Simulation summary

r²SCAN+rVV10 gives GaEt3 adsorbed on Si(110), with one H on each top Si atom (molecular adsorption, coverage 0.80 nm⁻²) an E_def,surf of 0.01 eV, an energy cost of distorting the adsorbate from its free geometry to its adsorbed geometry of 0.02 eV, an interaction energy between the distorted adsorbate and distorted surface of -0.60 eV and a ΔEc,nl on adsorption (nonlocal dispersion term) of -0.40 eV.